{"formula": "partially F-terminated AlN(0001) (three F to every four top Al atoms)", "case": "surface Al atom (bonded to F and 3 N; 1.7 Å below the adsorbate-free surface's top heavy atom) beside intact adsorbed SiH4, coverage 1.00 per nm²", "xc": "r2SCAN on r2SCAN+rVV10 geometries", "remark": "the slab has an unscreened polarization field; a bond of the surface opens", "ground-state Bader charge of Al [e]": 2.43, "net Bader charge of the core-ionized aluminum atom, core-hole charge included [e]": 2.77}
{"formula": "clean α-Al2O3(0001) surface", "case": "surface Al atom (bonded to 3 O, and to S of the adsorbate; 0.4 Å above the adsorbate-free surface's top heavy atom) beside adsorbed atomic S, coverage 0.73 per nm²", "xc": "r2SCAN on r2SCAN+rVV10 geometries", "ground-state Bader charge of Al [e]": 2.43, "net Bader charge of the core-ionized aluminum atom, core-hole charge included [e]": 2.74}